compound & symmetry & functional & elastic Debye temperature [K] \\
\hline
ZrPdSi2 & R-3m & GGA-PBEsol & 389.7 \\
Ag1 Ga2 Zr1 & P4/mmm & GGA-PBEsol & 341.4 \\